Simulation summary

periclase (MgO), point defect Hg<sub>Mg</sub>, net spin 1 μB at charge -1 and 0 μB at charge -2 by r²SCAN => configuration coordinate displacement ΔQ for the -1/-2 transition 1.19 amu^½ Å, largest shift in atomic position between the relaxed -1 and -2 charge states 0.08 angstrom
beta-Ga2O3 [C2/m], Zr on Ga's site next to a vacancy of Ga, on the Ga site with 4 O neighbours at a mean 1.84 Å and the Ga site with 4 O neighbours at a mean 1.84 Å, net spin 2 μB at charge 0 and 1 μB at charge -1 by HISS (remark: it has rearranged away from the named sites; one charge is never the lowest (negative U)) => configuration coordinate displacement ΔQ for the 0/-1 transition 2.82 amu^½ Å, largest shift in atomic position between the relaxed 0 and -1 charge states 0.22 angstrom
diamond cubic Si, Zn<sub>Si</sub>-As<sub>Si</sub> associate, net spin 1 μB at charge 0 and 0 μB at charge -1 by HISS => configuration coordinate displacement ΔQ for the 0/-1 transition 1.49 amu^½ Å, largest shift in atomic position between the relaxed 0 and -1 charge states 0.10 angstrom
alpha-quartz SiO<sub>2</sub> [P3<sub>2</sub>21, no. 154], H<sub>i</sub>-P<sub>Si</sub> associate, net spin 0 μB at charge +2 and 1 μB at charge +1 by r²SCAN (remark: it has rearranged away from the named sites; one charge is never the lowest (negative U); the pair isn't bound at some charges) => configuration coordinate displacement ΔQ for the +2/+1 transition 7.26 amu^½ Å, largest shift in atomic position between the relaxed +2 and +1 charge states 1.05 angstrom
4H-SiC [P6<sub>3</sub>mc, no. 186], O<sub>i</sub>-C<sub>i</sub> associate, net spin 1 μB at charge +1 and 0 μB at charge 0 by HISS => configuration coordinate displacement ΔQ for the +1/0 transition 2.07 amu^½ Å, largest shift in atomic position between the relaxed +1 and 0 charge states 0.41 angstrom
HfSiO4 [I41/amd], Ge on Hf's site, net spin 0 μB at charge 0 and 1 μB at charge -1 by HISS (remark: one charge is never the lowest (negative U)) => configuration coordinate displacement ΔQ for the 0/-1 transition 3.54 amu^½ Å, largest shift in atomic position between the relaxed 0 and -1 charge states 0.28 angstrom
wurtzite ZnO, V<sub>O</sub>-Cu<sub>Zn</sub> associate, net spin 1 μB at charge 0 and 0 μB at charge -1 by r²SCAN (remark: one charge is never the lowest (negative U)) => configuration coordinate displacement ΔQ for the 0/-1 transition 2.83 amu^½ Å, largest shift in atomic position between the relaxed 0 and -1 charge states 0.23 angstrom
interstitial oxygen near the interface between amorphous HfO<sub>2</sub> and the underlying amorphous InGa<sub>3</sub>Zn<sub>2</sub>O<sub>8</sub>, 0.1 Å into the amorphous HfO2 from interface 2, bonded to 1 In + 2 O at charge +2, bonded to 2 Ga + 1 In + 1 Zn at charge -2 by HSE (remark: one site in one model; one charge is only metastable; the glass itself may hold the carrier; the defect moves or rebonds away from this site; this method missed its lab check; includes rebonding) => configuration coordinate displacement ΔQ for the 0/-1 transition 18.3 amu^½ Å
m-ZrO<sub>2</sub>, point defect Sr<sub>Zr</sub>, net spin 2 μB at charge +2 and 1 μB at charge +1, in a metastable form at charge +1 by DD-r2SCAN (remark: the same atoms are lower as another defect) => configuration coordinate displacement ΔQ for the +2/+1 transition 2.77 amu^½ Å, largest shift in atomic position between the relaxed +2 and +1 charge states 0.17 angstrom
rutile TiO<sub>2</sub>, point defect Au<sub>Ti</sub>, net spin 0 μB at charge -1 and 1 μB at charge -2 by HISS (remark: depends on the cell's size; a lower state was found) => configuration coordinate displacement ΔQ for the -1/-2 transition 1.68 amu^½ Å, largest shift in atomic position between the relaxed -1 and -2 charge states 0.16 angstrom
β-Si<sub>3</sub>N<sub>4</sub>, Ti<sub>Si</sub>-Mg<sub>Si</sub> associate, net spin 1 μB at charge -1 and 0 μB at charge -2 by DD-r2SCAN => configuration coordinate displacement ΔQ for the -1/-2 transition 1.09 amu^½ Å, largest shift in atomic position between the relaxed -1 and -2 charge states 0.10 angstrom
bixbyite In<sub>2</sub>O<sub>3</sub> [Ia-3, no. 206], point defect Au<sub>In</sub>, on the In site with 6 O neighbours at a mean 2.19 Å, net spin 1 μB at charge +1 and 0 μB at charge 0, in a metastable form at charge +1 by DD-r2SCAN (remark: one charge is never the lowest (negative U)) => configuration coordinate displacement ΔQ for the +1/0 transition 2.84 amu^½ Å, largest shift in atomic position between the relaxed +1 and 0 charge states 0.27 angstrom
HfZrO<sub>4</sub> [Pc, no. 7], V<sub>Zr</sub>-V<sub>O</sub> associate, on the O site with 2 Hf + 1 Zr neighbours at a mean 2.11 Å, net spin 0 μB at charge +2 and 1 μB at charge +1, in a metastable form at charge +2 by HSE (remark: a lower electronic state was found; one charge would lose its carrier to a band) => configuration coordinate displacement ΔQ for the +2/+1 transition 5.21 amu^½ Å, largest shift in atomic position between the relaxed +2 and +1 charge states 0.98 angstrom
monoclinic HfO<sub>2</sub>, V<sub>O</sub>-Sc<sub>Hf</sub> associate, on the O site with 3 Hf neighbours at a mean 2.08 Å, net spin 1 μB at charge 0 and 0 μB at charge -1, in a metastable form at charge -1 by DD-r2SCAN => configuration coordinate displacement ΔQ for the 0/-1 transition 2.68 amu^½ Å, largest shift in atomic position between the relaxed 0 and -1 charge states 0.16 angstrom
bixbyite Sc<sub>2</sub>O<sub>3</sub>, point defect Zr<sub>Sc</sub>, on the Sc site with 6 O neighbours at a mean 2.12 Å, net spin 1 μB at charge 0 and 0 μB at charge -1 by HSE (remark: one charge is never the lowest (negative U)) => configuration coordinate displacement ΔQ for the 0/-1 transition 2.02 amu^½ Å, largest shift in atomic position between the relaxed 0 and -1 charge states 0.13 angstrom
diamond (C), Mg<sub>C</sub>-Ge<sub>C</sub> associate, net spin 0 μB at charge 0 and 1 μB at charge -1 by HISS (remark: it has rearranged away from the named sites) => configuration coordinate displacement ΔQ for the 0/-1 transition 2.15 amu^½ Å, largest shift in atomic position between the relaxed 0 and -1 charge states 0.38 angstrom
interstitial H near the interface of Al2O3 on In-terminated InP(001), 4.4 Å into the amorphous Al2O3 from interface 1, the upper cation-terminated (001) face of InP against Al2O3, bonded to 1 O at charge +1, bonded to 2 Al at charge -1 by HSE (remark: one site in one model; one charge is only metastable; its depth differs with its charge; this method missed its lab check; includes rebonding) => configuration coordinate displacement ΔQ for the +1/0 transition 7.8 amu^½ Å
interstitial H near the interface of HfO2 on GaAs(110), 1.7 Å into the amorphous HfO2 from interface 2, the lower (110) face of GaAs against HfO2, bonded to 1 O at charge +1, bonded to 1 Ga + 1 Hf at charge -1 by HSE (remark: one site in one model; its depth differs with its charge; this method missed its lab check; includes rebonding) => configuration coordinate displacement ΔQ for the +1/-1 transition 8.6 amu^½ Å
zinc blende ZnSe, point defect Se<sub>Zn</sub>, net spin 0 μB at charge 0 and 1 μB at charge -1 by HSE => configuration coordinate displacement ΔQ for the 0/-1 transition 8.24 amu^½ Å, largest shift in atomic position between the relaxed 0 and -1 charge states 0.69 angstrom
bixbyite Y<sub>2</sub>O<sub>3</sub>, point defect Fe<sub>Y</sub>, on the Y site with 6 O neighbours at a mean 2.28 Å, net spin 5 μB at charge 0 and 4 μB at charge -1 by r²SCAN => configuration coordinate displacement ΔQ for the 0/-1 transition 1.78 amu^½ Å, largest shift in atomic position between the relaxed 0 and -1 charge states 0.18 angstrom
diamond-cubic Ge [Fd-3m, no. 227], S<sub>Ge</sub>-Al<sub>Ge</sub> associate, net spin 0 μB at charge +1 and 1 μB at charge 0 by HISS => configuration coordinate displacement ΔQ for the +1/0 transition 1.37 amu^½ Å, largest shift in atomic position between the relaxed +1 and 0 charge states 0.06 angstrom
cubic CaF<sub>2</sub>, point defect Y<sub>Ca</sub>, net spin 1 μB at charge 0 and 0 μB at charge -1, in a metastable form at charge -1 by DD-r2SCAN (remark: one charge is never the lowest (negative U)) => configuration coordinate displacement ΔQ for the 0/-1 transition 2.60 amu^½ Å, largest shift in atomic position between the relaxed 0 and -1 charge states 0.13 angstrom
near-interface N_O in an a-Al<sub>2</sub>O<sub>3</sub>/a-In<sub>3</sub>GaZn<sub>2</sub>O<sub>8</sub> stack, 6.9 Å into the amorphous In3GaZn2O8 from interface 1, at a site bonded to 1 Ga + 1 In + 2 Zn by HSE (remark: one site in one model; a metastable level; the glass itself may hold the carrier; includes a wider rearrangement of the stack; not converged with the cell's size; this method missed its lab check; includes rebonding) => configuration coordinate displacement ΔQ for the +1/0 transition 24.6 amu^½ Å
interstitial silver near the interface between amorphous HfO<sub>2</sub> and the underlying amorphous InGaZn<sub>4</sub>O<sub>7</sub>, 3.7 Å into the amorphous InGaZn4O7 from interface 2, bonded to 4 O at charge +5, bonded to 3 O + 3 Zn at charge +1 by HSE (remark: one site in one model; includes a wider rearrangement of the stack; involves a charge at which the stack's own anions bond to each other; the defect moves or rebonds away from this site; its depth differs with its charge; includes rebonding) => configuration coordinate displacement ΔQ for the +3/+1 transition 40.4 amu^½ Å
wurtzite AlN [P63mc], Be on Al's site next to a vacancy of N, net spin 0 μB at charge 0 and 1 μB at charge -1 by HSE => configuration coordinate displacement ΔQ for the 0/-1 transition 1.53 amu^½ Å, largest shift in atomic position between the relaxed 0 and -1 charge states 0.15 angstrom
zinc blende SiGe [F-43m, no. 216], V<sub>Ge</sub>-P<sub>Si</sub> associate, an ordered alloy, net spin 0 μB at charge -1 and 1 μB at charge -2 by HISS (remark: the same atoms are lower as another defect) => configuration coordinate displacement ΔQ for the -1/-2 transition 3.72 amu^½ Å, largest shift in atomic position between the relaxed -1 and -2 charge states 0.40 angstrom
corundum (Al<sub>2</sub>O<sub>3</sub>), point defect Si<sub>Al</sub>, net spin 1 μB at charge 0 and 0 μB at charge -1, in a metastable form at charge 0 by r²SCAN (remark: it has rearranged away from the named sites; one charge is never the lowest (negative U)) => configuration coordinate displacement ΔQ for the 0/-1 transition 1.86 amu^½ Å, largest shift in atomic position between the relaxed 0 and -1 charge states 0.17 angstrom
interstitial oxygen near the interface between amorphous Al<sub>2</sub>O<sub>3</sub> and the underlying amorphous SiO<sub>2</sub>, 0.1 Å into the amorphous SiO2 from interface 2, bonded to 1 Al + 1 O at charge +1, bonded to 3 Al at charge -2 by HSE (remark: one site in one model; a metastable level; this method missed its lab check; includes rebonding) => configuration coordinate displacement ΔQ for the 0/-1 transition 10.8 amu^½ Å
V_O near the interfaces of a Hf<sub>0.5</sub>Zr<sub>0.5</sub>O<sub>2</sub>/SiO<sub>2</sub> bilayer on Si(001), 1.1 Å into the amorphous Hf0.5Zr0.5O2 from interface 2, the first interface of SiO2 with Hf0.5Zr0.5O2, at a site bonded to 1 Hf + 2 Zr by HSE (remark: one site in one model; a metastable level; this method missed its lab check) => configuration coordinate displacement ΔQ for the +1/0 transition 4.8 amu^½ Å
near-interfacial H_i defect in the a-HfO<sub>2</sub>/single-layer WSe<sub>2</sub> heterostructure, 0.3 Å into the monolayer WSe2 from interface 1, bonded to 1 O at charge +1, bonded to 1 Hf at charge -1 by HSE06+D3(BJ) (remark: one site in one model; a metastable level; its depth differs with its charge; this method missed its lab check; includes rebonding) => configuration coordinate displacement ΔQ for the 0/-1 transition 8.9 amu^½ Å
wurtzite GaN [P63mc], Li on Ga's site next to Mg on Ga's site, net spin 1 μB at charge -2 and 0 μB at charge -3 by HSE (remark: the pair isn't bound at some charges) => configuration coordinate displacement ΔQ for the -2/-3 transition 1.70 amu^½ Å, largest shift in atomic position between the relaxed -2 and -3 charge states 0.21 angstrom
Si<sub>2</sub>N<sub>2</sub>O [Cmc2<sub>1</sub>, no. 36], point defect Sb<sub>Si</sub>, net spin 1 μB at charge -2 and 0 μB at charge -3, in a metastable form at charge -3 by HISS (remark: one charge is never the lowest (negative U); the same atoms are lower as another defect) => configuration coordinate displacement ΔQ for the -2/-3 transition 3.07 amu^½ Å, largest shift in atomic position between the relaxed -2 and -3 charge states 0.49 angstrom